DFT-r2SCAN gives C(N) in Sc₄SnBiN₂ (#187) (1 of 8 replaced) a substitution energy E_sub of 1.94 eV.
HSE06+D3(BJ) gives I(Te) (site 1 of 4) in HfZr₂Se₂Te₄ (#1) (1 of 16 replaced) (remark: doubtful: it includes the strain energy of another functional's geometry) a substitution energy E_sub of -0.42 eV.